Simulation summary

HISS gives Cd3HgSeTe3 (R3m) an elastic Debye temperature θ$_D$ of 169.6 K.
GGA-PBEsol predicts that WMoRu5Ag (Amm2) has an elastic Debye temperature θ$_D$ of 473.0 K.
GGA-PBEsol predicts that triclinic CaMg$_3$Bi$_2$N$_6$ (P1, triclinic) has an elastic Debye temperature θ$_D$ of 365.1 K.
GGA-PBEsol predicts that orthorhombic ZnSbInS$_4$ (Imma, orthorhombic) has an elastic Debye temperature θ$_D$ of 271.2 K.
GGA-PBEsol gives cubic ZrIrCoAl (F$\bar{4}$3m, cubic) an elastic Debye temperature θ$_D$ of 369.1 K.
GGA-PBEsol gives tetragonal LiAg$_3$I$_4$ (I$\bar{4}$2m, tetragonal) an elastic Debye temperature θ$_D$ of 110.0 K.
GGA-PBEsol predicts that orthorhombic Ba$_2$CuS$_3$ (Immm, orthorhombic) has an elastic Debye temperature θ$_D$ of 271.6 K.
GGA-PBEsol gives orthorhombic Mn$_4$ZnAl (Cmmm, orthorhombic) an elastic Debye temperature θ$_D$ of 599.5 K.
GGA-PBEsol gives triclinic KYIn$_2$I$_3$Cl$_3$ (P1, triclinic) an elastic Debye temperature θ$_D$ of 104.2 K.
GGA-PBEsol predicts that Y2ZnTiO6 (R-3) has an elastic Debye temperature θ$_D$ of 447.4 K.
HSE predicts that orthorhombic Ca$_2$RhAgGa (Imm2, orthorhombic) has an elastic Debye temperature θ$_D$ of 258.6 K.
GGA-PBEsol predicts that orthorhombic PbSiGe$_2$ (Pmm2, orthorhombic) has an elastic Debye temperature θ$_D$ of 255.9 K.
PET-OMAD-S (machine-learned potential) gives monoclinic KNaLi$_2$Be$_4$Sb$_4$ (C2/m, monoclinic) an elastic Debye temperature θ$_D$ of 284.8 K.
HSE predicts that tetragonal NbAuIn$_2$ (P4/mmm, tetragonal) has an elastic Debye temperature θ$_D$ of 279.1 K.
GGA-PBEsol predicts that TaNbSb2 (Pmm2) has an elastic Debye temperature θ$_D$ of 303.1 K.
GGA-PBEsol gives tetragonal Zn$_3$SeTe$_2$ (I$\bar{4}$m2, tetragonal) an elastic Debye temperature θ$_D$ of 237.0 K.
GGA-PBEsol predicts that tetragonal BeCd$_2$STe$_2$ (I$\bar{4}$m2, tetragonal) has an elastic Debye temperature θ$_D$ of 220.4 K.
GGA-PBEsol gives tetragonal Cd$_2$SnSiP$_4$ (I$\bar{4}$, tetragonal) an elastic Debye temperature θ$_D$ of 323.5 K.
GGA-PBEsol predicts that Ag2ZnTiS4 (I-4) has an elastic Debye temperature θ$_D$ of 215.4 K.
GGA-PBEsol predicts that hexagonal AgCu$_2$Al (P$\bar{6}$m2, hexagonal) has an elastic Debye temperature θ$_D$ of 357.3 K.
GGA-PBEsol gives rhombohedral KNbO$_2$ (R3m, rhombohedral) an elastic Debye temperature θ$_D$ of 580.5 K.
HSE gives orthorhombic Y$_2$Ag$_2$Ga (Cmmm, orthorhombic) an elastic Debye temperature θ$_D$ of 227.9 K.
GGA-PBEsol gives Mg5S4Se (R3m) an elastic Debye temperature θ$_D$ of 319.8 K.
GGA-PBEsol predicts that rhombohedral ScInN$_2$ (R$\bar{3}$m, rhombohedral) has an elastic Debye temperature θ$_D$ of 621.8 K.
LDA predicts that cubic BaSrAlNbO$_6$ (F$\bar{4}$3m, cubic) has an elastic Debye temperature θ$_D$ of 631.4 K.
GGA-PBEsol gives TlK<sub>2</sub>RbI<sub>4</sub> (P2/m) an elastic Debye temperature θ$_D$ of 113.2 K.
GGA-PBEsol gives Ti4CN3 (Pmmm) an elastic Debye temperature θ$_D$ of 965.2 K.
HSE predicts that CdHfZn (I4mm) has an elastic Debye temperature θ$_D$ of 260.1 K.
GGA-PBEsol predicts that tetragonal KRbS (P4$_2$/mmc, tetragonal) has an elastic Debye temperature θ$_D$ of 187.9 K.
GGA-PBEsol gives orthorhombic In$_6$AsSb$_5$ (Pmm2, orthorhombic) an elastic Debye temperature θ$_D$ of 197.6 K.
GGA-PBEsol predicts that trigonal Na$_2$Be$_2$SbAs (P$\bar{3}$m1, trigonal) (2:2 superlattice) has an elastic Debye temperature θ$_D$ of 346.3 K.
GGA-PBEsol gives rhombohedral Cu$_3$TaS$_3$Se (R3m, rhombohedral) an elastic Debye temperature θ$_D$ of 268.9 K.